{"compound": "ScInSiGeO₇", "space_group": "P1", "system": "biaxially strained by +2.4% in the (001) plane, cell otherwise fixed", "method": "PBEsol", "mean distance to the nearest neighbour [Å]": 1.776, "shortest distance from In to its first shell of neighbours [Å]": 2.101, "longest distance from In to its first shell of neighbours [Å]": 2.362}
{"compound": "AuZn₂Sn₂", "space_group": "Ccc2", "system": "uniaxially strained by +1.5% along [010], zero transverse strain", "method": "PBE", "mean distance to the nearest neighbour [Å]": 2.759, "shortest distance from Au to its first shell of neighbours [Å]": 2.721, "longest distance from Au to its first shell of neighbours [Å]": 2.896}
{"compound": "ZnCdSi", "space_group": "Fmmm", "system": "using the CuCdSi cell parameters", "method": "PBEsol", "mean distance to the nearest neighbour [Å]": 2.552, "mean distance from the Zn site to its 10 nearest neighbours [Å]": 2.637}
{"compound": "MnFeCo3Pd3", "space_group": "Pmmm", "system": "+1.5% shear strain between [100] and [001]", "method": "LDA", "mean distance to the nearest neighbour [Å]": 2.504, "shortest distance from Pd to its first shell of neighbours [Å]": 2.503, "longest distance from Pd to its first shell of neighbours [Å]": 2.659}
{"compound": "HfSeTe", "system": "2D form, strained +3% along both in-plane axes", "method": "PBEsol", "mean distance to the nearest neighbour [Å]": 2.743, "height between the outermost atoms [Å]": 3.233, "shortest distance from Se to its first shell of neighbours [Å]": 2.669, "longest distance from Se to its first shell of neighbours [Å]": 2.669}
{"compound": "CaNi₂Ge₂", "space_group": "I4/mmm", "system": "using the CaNi₂Si₂ cell parameters", "method": "PBEsol", "mean distance to the nearest neighbour [Å]": 2.443, "mean distance from the Ge site to its 5 nearest neighbours [Å]": 2.326}
{"compound": "Hf₂ZrSe₆", "system": "2D form, strained +3% along both in-plane axes", "method": "PBEsol", "mean distance to the nearest neighbour [Å]": 2.679, "height between the outermost atoms [Å]": 3.045, "shortest distance from Se to its first shell of neighbours [Å]": 2.676, "longest distance from Se to its first shell of neighbours [Å]": 2.700}
{"compound": "BaSrZr₂Se₆", "space_group": "P6̄m2", "system": "using the BaSrZr₂S₆ cell parameters", "method": "PBEsol", "mean distance to the nearest neighbour [Å]": 2.768, "mean distance from the Se site to its 2 nearest neighbours [Å]": 2.619}
{"compound": "SrLa₂P₂Cl₂", "space_group": "Cc", "system": "biaxially strained by +1% in the (001) plane, cell otherwise fixed", "method": "PBEsol", "mean distance to the nearest neighbour [Å]": 2.877, "shortest distance from Cl to its first shell of neighbours [Å]": 2.895, "longest distance from Cl to its first shell of neighbours [Å]": 3.779}
{"compound": "RbAuSe", "space_group": "Cmcm", "system": "applied [001]–[010] shear of +4.5%", "method": "PBE", "mean distance to the nearest neighbour [Å]": 2.801, "shortest distance from Rb to its first shell of neighbours [Å]": 3.506, "longest distance from Rb to its first shell of neighbours [Å]": 4.353}
{"compound": "Nb₃N₅", "space_group": "Cmcm", "system": "uniaxially strained by +3.6% along [100], zero transverse strain", "method": "PBE", "mean distance to the nearest neighbour [Å]": 2.017, "shortest distance from N to its first shell of neighbours [Å]": 1.941, "longest distance from N to its first shell of neighbours [Å]": 2.331}
{"compound": "Hg4SeTe2S", "space_group": "Aem2", "system": "-2.25% biaxial strain in the (001) plane, other dimensions held", "method": "PBEsol", "mean distance to the nearest neighbour [Å]": 2.607, "shortest distance from Te to its first shell of neighbours [Å]": 2.767, "longest distance from Te to its first shell of neighbours [Å]": 2.784}
{"compound": "ZrTiCrC", "space_group": "P6̄m2", "system": "using the ZrTiMoC cell parameters", "method": "PBEsol", "mean distance to the nearest neighbour [Å]": 2.347, "mean distance from the Cr site to its 12 nearest neighbours [Å]": 2.981}
{"compound": "Co5SbO12", "space_group": "C2/m", "system": "+1.5% shear strain between [010] and [001]", "method": "PBE+D3(BJ)", "mean distance to the nearest neighbour [Å]": 1.896, "shortest distance from Sb to its first shell of neighbours [Å]": 2.013, "longest distance from Sb to its first shell of neighbours [Å]": 2.015}
{"compound": "RbLi₂CuO₂", "space_group": "I4mm", "system": "using the KLi₂CuO₂ cell parameters", "method": "PBEsol", "mean distance to the nearest neighbour [Å]": 2.023, "mean distance from the Rb site to its 13 nearest neighbours [Å]": 2.861}
{"compound": "In₂SSeTe", "system": "2D form", "method": "PBEsol", "mean distance to the nearest neighbour [Å]": 2.700, "height between the outermost atoms [Å]": 6.664, "lattice constant a [Å]": 3.955, "mean distance from the In site to its first shell of neighbours [Å]": 2.764}